{"compound": "AlN (aluminum nitride)", "system": "S-vacancy pair (S_N–V_Al), total magnetic moment 3 μB for q = +1 and 2 μB for q = 0", "method": "HISS", "remark": "the spin is unsure; such values missed their lab check", "relaxation energy (charge +1, from the geometry of charge 0) [eV]": 0.90, "Huang Rhys factor (charge +1, from the geometry of charge 0)": 13, "effective phonon energy (charge +1, along the +1/0 configuration coordinate) [meV]": 63, "relaxation energy (charge 0, from the geometry of charge +1) [eV]": 0.88, "Huang Rhys factor (charge 0, from the geometry of charge +1)": 12, "effective phonon energy (charge 0, along the +1/0 configuration coordinate) [meV]": 66}
{"compound": "monoclinic hafnia", "space_group": "P21/c", "system": "N-N pair (N_O–N_O), at O sites with 3 Hf neighbors (average 2.08 Å) and 3 Hf neighbors (average 2.08 Å), spin moment 1 μB in the +1 charge state and 0 μB in the 0 charge state", "method": "HSE06 hybrid DFT", "remark": "it has rearranged away from the named sites; one charge is never the lowest (negative U); such values missed their lab check", "relaxation energy (charge +1, from the geometry of charge 0) [eV]": 1.56, "Huang Rhys factor (charge +1, from the geometry of charge 0)": 63, "effective phonon energy (charge +1, along the +1/0 configuration coordinate) [meV]": 21, "relaxation energy (charge 0, from the geometry of charge +1) [eV]": 1.19, "Huang Rhys factor (charge 0, from the geometry of charge +1)": 42, "effective phonon energy (charge 0, along the +1/0 configuration coordinate) [meV]": 23}
{"compound": "4H-silicon carbide", "system": "P-vacancy pair (P_Si–V_Si), one Si(h) and one Si(k) site, total magnetic moment 2 μB in charge state +1 and 3 μB in charge state 0, metastable configuration for charge +1", "method": "DD-r2SCAN", "remark": "the same atoms are lower as another defect; may be a broken-symmetry spin state; the spin is unsure; such values missed their lab check", "relaxation energy (charge +1, from the geometry of charge 0) [eV]": 0.31, "Huang Rhys factor (charge +1, from the geometry of charge 0)": 4.7, "effective phonon energy (charge +1, along the +1/0 configuration coordinate) [meV]": 55, "relaxation energy (charge 0, from the geometry of charge +1) [eV]": 0.28, "Huang Rhys factor (charge 0, from the geometry of charge +1)": 4.4, "effective phonon energy (charge 0, along the +1/0 configuration coordinate) [meV]": 52}
{"compound": "Si (silicon)", "system": "As-Zn pair (As_Si–Zn_Si), total magnetic moment 1 μB for q = 0 and 0 μB for q = -1", "method": "DD-r2SCAN", "remark": "such values missed their lab check", "relaxation energy (charge 0, from the geometry of charge -1) [eV]": 0.08, "Huang Rhys factor (charge 0, from the geometry of charge -1)": 3.6, "effective phonon energy (charge 0, along the 0/-1 configuration coordinate) [meV]": 23, "relaxation energy (charge -1, from the geometry of charge 0) [eV]": 0.13, "Huang Rhys factor (charge -1, from the geometry of charge 0)": 4.8, "effective phonon energy (charge -1, along the 0/-1 configuration coordinate) [meV]": 27}
{"compound": "alpha-Al2O3", "space_group": "R-3c", "system": "interstitial Mo, net spin 1 μB at charge +1 and 0 μB at charge 0", "method": "DD-r2SCAN", "remark": "such values missed their lab check", "relaxation energy (charge +1, from the geometry of charge 0) [eV]": 1.16, "Huang Rhys factor (charge +1, from the geometry of charge 0)": 13, "effective phonon energy (charge +1, along the +1/0 configuration coordinate) [meV]": 80, "relaxation energy (charge 0, from the geometry of charge +1) [eV]": 1.15, "Huang Rhys factor (charge 0, from the geometry of charge +1)": 13, "effective phonon energy (charge 0, along the +1/0 configuration coordinate) [meV]": 79}
{"compound": "InGaZnO4", "space_group": "P2/m", "system": "W on In's site next to interstitial O, with its cations ordered, on the In site with 6 O neighbours at a mean 2.19 Å, net spin 0 μB at charge +3 and 1 μB at charge +2, in a metastable form at charge +3", "method": "HSE06 hybrid DFT", "remark": "a lower electronic state was found; one charge is never the lowest (negative U); such values missed their lab check", "relaxation energy (charge +3, from the geometry of charge +2) [eV]": 3.02, "Huang Rhys factor (charge +3, from the geometry of charge +2)": 81, "effective phonon energy (charge +3, along the +3/+2 configuration coordinate) [meV]": 36, "relaxation energy (charge +2, from the geometry of charge +3) [eV]": 1.31, "Huang Rhys factor (charge +2, from the geometry of charge +3)": 41, "effective phonon energy (charge +2, along the +3/+2 configuration coordinate) [meV]": 28}
{"compound": "HfZrO4 (HZO)", "space_group": "Pc", "system": "F on the O site (F_O), O position, neighbour shell 1 Hf + 2 Zr averaging 2.11 Å, spin moment 0 μB at q = +1, 1 μB at q = 0, metastable at q = +1", "method": "HISS", "remark": "from an extrapolated curve; such values missed their lab check", "relaxation energy (charge 0, from the geometry of charge +1) [eV]": 0.88, "Huang Rhys factor (charge 0, from the geometry of charge +1)": 16}
{"compound": "monoclinic ZrO2", "space_group": "P21/c", "system": "Pb on Zr's site, net spin 1 μB at charge -1 and 0 μB at charge -2", "method": "HSE06 hybrid DFT", "remark": "one charge is never the lowest (negative U); such values missed their lab check", "relaxation energy (charge -1, from the geometry of charge -2) [eV]": 0.98, "Huang Rhys factor (charge -1, from the geometry of charge -2)": 18, "effective phonon energy (charge -1, along the -1/-2 configuration coordinate) [meV]": 48, "relaxation energy (charge -2, from the geometry of charge -1) [eV]": 1.02, "Huang Rhys factor (charge -2, from the geometry of charge -1)": 19, "effective phonon energy (charge -2, along the -1/-2 configuration coordinate) [meV]": 47}
{"compound": "Si2N2O (disilicon dinitride oxide)", "space_group": "Cmc21", "system": "B on the Si site (B_Si), total magnetic moment 1 μB for q = 0 and 0 μB for q = -1", "method": "r2SCAN meta-GGA", "remark": "from an extrapolated curve; such values missed their lab check", "relaxation energy (charge 0, from the geometry of charge -1) [eV]": 0.44, "Huang Rhys factor (charge 0, from the geometry of charge -1)": 5.8}
{"compound": "β-silicon nitride", "system": "P-P pair (P_Si–P_Si), total magnetic moment 1 μB for q = -1 and 0 μB for q = -2", "method": "r2SCAN meta-GGA", "remark": "it has rearranged away from the named sites; one charge is never the lowest (negative U); such values missed their lab check", "relaxation energy (charge -1, from the geometry of charge -2) [eV]": 1.28, "Huang Rhys factor (charge -1, from the geometry of charge -2)": 26, "effective phonon energy (charge -1, along the -1/-2 configuration coordinate) [meV]": 44, "relaxation energy (charge -2, from the geometry of charge -1) [eV]": 1.27, "Huang Rhys factor (charge -2, from the geometry of charge -1)": 22, "effective phonon energy (charge -2, along the -1/-2 configuration coordinate) [meV]": 52}
{"compound": "zinc-blende SiGe", "space_group": "F-43m", "system": "interstitial H next to interstitial O, an ordered alloy, net spin 0 μB at charge +1 and 1 μB at charge 0, in a metastable form at charge 0", "method": "r2SCAN meta-GGA", "remark": "one charge is never the lowest (negative U); one charge would lose its carrier to a band; depends on the cell's size; such values missed their lab check", "relaxation energy (charge +1, from the geometry of charge 0) [eV]": 0.02, "Huang Rhys factor (charge +1, from the geometry of charge 0)": 0.87, "effective phonon energy (charge +1, along the +1/0 configuration coordinate) [meV]": 19, "relaxation energy (charge 0, from the geometry of charge +1) [eV]": 0.01, "Huang Rhys factor (charge 0, from the geometry of charge +1)": 0.77, "effective phonon energy (charge 0, along the +1/0 configuration coordinate) [meV]": 16}
{"compound": "MgO", "space_group": "Fm-3m", "system": "vacancy of Mg, net spin 2 μB at charge 0 and 1 μB at charge -1", "method": "HISS", "remark": "such values missed their lab check", "relaxation energy (charge 0, from the geometry of charge -1) [eV]": 1.39, "Huang Rhys factor (charge 0, from the geometry of charge -1)": 22, "effective phonon energy (charge 0, along the 0/-1 configuration coordinate) [meV]": 56, "relaxation energy (charge -1, from the geometry of charge 0) [eV]": 1.66, "Huang Rhys factor (charge -1, from the geometry of charge 0)": 24, "effective phonon energy (charge -1, along the 0/-1 configuration coordinate) [meV]": 64}
{"compound": "C (carbon)", "space_group": "Fd-3m", "system": "substitutional Cl (Cl_C), total magnetic moment 2 μB for q = -1 and 1 μB for q = -2", "method": "HSE06 hybrid DFT", "remark": "such values missed their lab check", "relaxation energy (charge -1, from the geometry of charge -2) [eV]": 0.18, "Huang Rhys factor (charge -1, from the geometry of charge -2)": 2.4, "effective phonon energy (charge -1, along the -1/-2 configuration coordinate) [meV]": 73, "relaxation energy (charge -2, from the geometry of charge -1) [eV]": 0.18, "Huang Rhys factor (charge -2, from the geometry of charge -1)": 2.4, "effective phonon energy (charge -2, along the -1/-2 configuration coordinate) [meV]": 76}
{"compound": "rutile tin dioxide", "space_group": "P42/mnm", "system": "S on the O site (S_O), total magnetic moment 0 μB for q = +6 and 1 μB for q = +5, metastable configuration at q = +5", "method": "HSE06 hybrid DFT", "remark": "it has rearranged away from the named sites; one charge is never the lowest (negative U); the same atoms are lower as another defect; an unsure charge correction; from an extrapolated curve; such values missed their lab check", "relaxation energy (charge +5, from the geometry of charge +6) [eV]": 2.22}
{"compound": "anatase TiO2", "space_group": "I41/amd", "system": "Co on Ti's site, net spin 3 μB at charge +2 and 2 μB at charge +1, in a metastable form at charge +2", "method": "DD-r2SCAN", "remark": "the same atoms are lower as another defect; from an extrapolated curve; such values missed their lab check", "relaxation energy (charge +2, from the geometry of charge +1) [eV]": 0.98, "Huang Rhys factor (charge +2, from the geometry of charge +1)": 23}
{"compound": "tetragonal STO", "space_group": "I4/mcm", "system": "Co on the Ti site (Co_Ti), total magnetic moment 2 μB for q = +1 and 1 μB for q = 0", "method": "r2SCAN meta-GGA", "remark": "the same atoms are lower as another defect; the spin is unsure; depends on the cell's size; may include a distortion of the host itself; from an extrapolated curve; such values missed their lab check", "relaxation energy (charge +1, from the geometry of charge 0) [eV]": 0.70, "Huang Rhys factor (charge +1, from the geometry of charge 0)": 16}